{"compound": "InOCl", "space_group": "P2_13, no. 198", "method": "HSEsol", "mean atomic volume [Å³/atom]": 15.9}
{"compound": "RhLiGe", "space_group": "Pnma, no. 62", "method": "DFT-r2SCAN", "enthalpy of formation [eV per atom]": -0.57}